| Formula | Case | Theory | Remark | Molecular E_ads, negative for exothermic adsorption [eV] |
|---|---|---|---|---|
| methylated amorphous SiO2 as a model for SiOCH, with 2.8 Si–CH3 nm⁻² and 1.4 OH nm⁻² | pyridine adsorbed, supercell area of 1.45 nm² | HSE06-D3(BJ)//r²SCAN+rVV10 | not checked against measurements; one patch of a glass that a learned potential made; the slab may have a lower form | -0.92 |